Relaxed structures from a DFT study of the aqueous cleavage of the Ge-Ge bond of GeH2(GeH3)-GeH3 (a cluster model of germanium) by HF2⁻; no further explicit waters

They can include metastable forms and fragments. Learned potentials proposed many of the starting structures.

The reactants' complex (2 F, 3 Ge and 9 H atoms, charge -1, singlet), relaxed in B3LYP-D4 in a continuum of water:
14
pbc="F F F"
Ge -1.349 -0.779 -1.023
Ge -1.005 1.546 -0.385
Ge 0.993 1.838 0.974
F 1.049 -3.951 0.079
F 1.914 -1.973 0.825
H -2.62 -0.932 -1.886
H -0.149 -1.299 -1.841
H -1.507 -1.667 0.227
H -0.891 2.417 -1.658
H -2.238 2.05 0.4
H 1.18 3.319 1.374
H 0.897 1.001 2.266
H 2.248 1.389 0.198
H 1.478 -2.959 0.45

The products' complex (2 F, 3 Ge and 9 H atoms, charge -1, singlet), relaxed in B3LYP-D4 in a continuum of water:
14
pbc="F F F"
Ge -1.325 1.145 -0.88
Ge 0.736 0.083 -1.618
Ge 0.324 -1.024 2.326
F 1.761 1.658 -0.963
F -0.239 -1.501 -2.298
H -1.149 1.823 0.496
H -2.504 0.153 -0.774
H -1.74 2.251 -1.88
H 1.559 -0.828 -0.69
H 1.28 0.343 -3.037
H -0.226 -1.124 3.761
H 1.405 -2.1 2.122
H -0.82 -1.247 1.324
H 0.937 0.369 2.11

An intermediate (2 F, 3 Ge and 9 H atoms, charge -1, singlet), relaxed in B3LYP-D4 in a continuum of water:
14
pbc="F F F"
Ge 1.007 -1.266 -1.289
Ge 0.161 -1.593 0.971
Ge -0.346 2.144 0.336
F 0.054 -3.427 1.124
F -3.224 1.842 -0.727
H 1.123 -2.637 -1.983
H 0.039 -0.37 -2.081
H 2.393 -0.601 -1.233
H -1.299 -1.203 1.251
H 1.105 -1.271 2.142
H 0.056 3.066 1.565
H 0.339 0.814 0.907
H 0.863 2.547 -0.61
H -2.271 1.956 -0.373
